DFT results

nickel gallium fluoride NiGaF6 (R-3), (10-10)-oriented surface, 4.2-Å-thick slab | HSE | magnetic moment per atom 0.29 Bohr magnetons per atom
rhodium manganese telluride RhMn3Te8 (R-3m), sheet, thickness of 2 layers | DFT-LDA | magnetic moment per atom 0.67 Bohr magnetons per atom
samarium copper silicide SmCuSi (P63/mmc) | TM | magnetic moment per atom 1.80 Bohr magnetons per atom
titanium telluride Ti3Te4, (110) film, t ≈ 7 Å, outermost Te atoms replaced with Se | GGA-PBEsol | magnetic moment per atom 0.06 Bohr magnetons per atom
HfVS2Se2 (Cm), sheet, 1L nanosheet | rVV10 | magnetic moment per atom 0.18 Bohr magnetons per atom
Rh4Co5 (I4/mmm), (110) surface, 10.8 Å film | WC | magnetic moment per atom 1.20 Bohr magnetons per atom
intermetallic NiCu3 (P-6m2) | DFT-LDA | magnetic moment per atom 0.00 Bohr magnetons per atom
calcium manganese phosphide Ca5MnP4 (Cm), (010)-oriented surface, 8.1-Å-thick slab | GGA-PBEsol (remark: not the ground state) | magnetic moment per atom 0.40 Bohr magnetons per atom
titanium tantalum selenide TiTa2Se4 (C2/m) | GGA-PBEsol | magnetic moment per atom 0.15 Bohr magnetons per atom
Mn2GeBr6 (C2/m), sheet, thickness of 2 layers | r2SCAN+rVV10 | magnetic moment per atom 1.11 Bohr magnetons per atom
calcium lanthanum iron oxide Ca2LaFe3O9 (P-3m1) | HSE | magnetic moment per atom 0.87 Bohr magnetons per atom
W2Co3Pt4 (C2/m), (110) surface, 10.3 Å film | GGA-PBEsol | magnetic moment per atom 0.31 Bohr magnetons per atom
silver chromium telluride AgCrTe2 (R-3m), (11-20)-oriented surface, 7.9-Å-thick slab | r2SCAN+rVV10 | magnetic moment per atom 0.75 Bohr magnetons per atom
intermetallic Rh6CoPt2 (C2/m) | r2SCAN+rVV10 | magnetic moment per atom 0.51 Bohr magnetons per atom
Ba3SrV2O8 (Amm2) | GGA-PBEsol | magnetic moment per atom 0.11 Bohr magnetons per atom
RuCoNiAl, (100) film, about 7 Å thick, with Pt for the outermost Al | HSE12s | magnetic moment per atom 1.25 Bohr magnetons per atom